With r2SCAN+U, we obtain for KUCl6 [C2] a modulus of the U atomic spin moment with SO coupling of 1.02 Bohr magnetons and a net μ_spin (SOC) of 0.93 μB per formula unit.